compound & symmetry & functional & result \\
\hline
SnPd$_{5}$Ca & P4/mmm & r2SCAN meta-GGA & absorption of a small sphere in water (400 to 700 nm) 18 μm²/μm³; absorption of a small sphere in water (700 to 1350 nm) 6.0 μm²/μm³ \\
Ni$_{4}$FeZr & F$\bar{4}$3m & r2SCAN meta-GGA & log moment slope with log volume 0.60; hydrostatic bulk modulus 191 GPa \\